DFT results

| Crystal | Space group | Theory | Density of electronic states g(E) within roughly 0.4 eV on either side of the Fermi level [states/eV per atom] |
|---|---|---|---|
| ScBaP | P4/nmm, #129 | OFR2 | 0.951 |